Computed values

PET-OMat-S (machine-learned potential) predicts that Pd₂NiCo₄Fe (No. 8) has a formation enthalpy of 0.06 eV/atom.

MS2 gives Ag₂BaO₂ (No. 141) (remark: doubtful: it includes the strain energy of another functional's geometry) a formation enthalpy of -1.21 eV/atom.

r2SCAN+D3(BJ) gives a 2D sheet of CdAt₂ (No. 164) (thickness 1 layer) a formation enthalpy of -0.71 eV/atom.

HSE06 gives Ir₈RuFe₂ (No. 12) (remark: not the ground state; doubtful: it includes the strain energy of another functional's geometry) a formation enthalpy of -0.09 eV/atom.

r2SCAN+D3(BJ) gives Pd5BiSe2 (I4/mmm) a formation enthalpy of -0.27 eV/atom.

r2SCAN gives NiCoRu (No. 107) a formation enthalpy of 0.17 eV/atom.

PET-OMat-S (machine-learned potential) predicts that ordered LiMg₁.₅Cd₀.₅ScTe₄ (No. 5) has a formation enthalpy of -0.90 eV/atom.

HSE06 predicts that RaAg2SiSe4 (I222) has a formation enthalpy of -0.91 eV/atom.